Calculated properties

When a Hf atom (bonded to 5 O at 2.00 to 2.29 Å and 1 Hf at 3.79 Å; 2.0 Å from the defect's centre; 5.5 Å into the amorphous HfO2 from the interface) at an O vacancy (charge 0; 4.2 Å into the amorphous HfO2 from the interface) in a stack of single-layer WS2 with an amorphous HfO2 overlayer is calculated with HSE06 on HSE06+D3(BJ) geometries (remark: one small model of the interface), the hafnium partial atomic charge (IAO scheme, ground state) is 1.25 e.